DFT results

DFT (r2SCAN) run on Sc3Rb3PoSe5 (No. 8) finished: magnetic moment per atom = 0.0 μ_B/atom
DFT (r2SCAN) run on zinc-blende BeS (F-43m), (110) surface finished: ionization potential = 6.8 eV
DFT (r2SCAN) run on Pd3RhSi2 (No. 26) finished: elongation of the equilibrium crystal shape = 1.01, flatness of the Wulff construction = 1.12, area fraction of the dominant facet family in the Wulff shape = 30 %, weighted surface energy of the Wulff shape = 1.66 J/m^2, ΔEf (5 nm particle) = -0.552 eV/atom, particle sphericity from the Wulff construction = 0.95
r2SCAN+rVV10 run on Ga2InS4 (No. 1) finished: magnetic moment per atom = 0.0 μ_B/atom
DFT (r2SCAN) run on SnCsP (No. 186) finished: magnetic moment per atom = 0.0 μ_B/atom
r2SCANh run on SnIn2Te (No. 122) finished: calculated smallest valence-to-conduction band separation at the same k-point = 0.45 eV, mass per unit volume = 5.46 g/cm^3, formation energy ΔEcp relative to the most competing phases = -4 meV per atom
DFT (r2SCAN) run on ScPa2KP4 (No. 166) finished: ΔEf = -1.3 eV/atom
DFT (r2SCAN) run on GaMn3Ge4 (No. 118) finished: mass per unit volume = 7.10 g/cm^3, formation energy ΔEcp relative to the most competing phases = 153 meV per atom, atomization energy per atom = 3.49 eV/atom, density of states at the Fermi level = 0.43 per eV per atom
DFT (r2SCAN) run on Ta2Hf5N10 (No. 12), (100) face (remark: may be polar) finished: specific surface energy = 2.2 J/m^2
DFT (r2SCAN) run on Ni6RhZn3Ga2 (P1), (-221) surface, no spin finished: specific surface energy = 1.7 J/m^2
DFT (r2SCAN) run on RhZnTlSe3 (No. 160) finished: calculated smallest valence-to-conduction band separation at the same k-point = 1.18 eV, calculated band gap including spin-orbit coupling = 0.36 eV
DFT (r2SCAN) run on hexagonal Laves phase Mn2Co3Ge (P63/mmc), (20-21) surface finished: specific surface energy = 2.0 J/m^2
DFT (r2SCAN) run on Al3Co7 (No. 12) finished: ΔEf = -0.3 eV/atom
DFT (r2SCAN) run on TiLi2K2O4 (No. 14) finished: ΔEf = -2.4 eV/atom
DFT (r2SCAN) run on W3HfScC5 (No. 156) finished: bulk modulus K = 311 GPa
r2SCAN+rVV10 run on SnBi3K3S8 (No. 166) finished: bulk modulus K = 40 GPa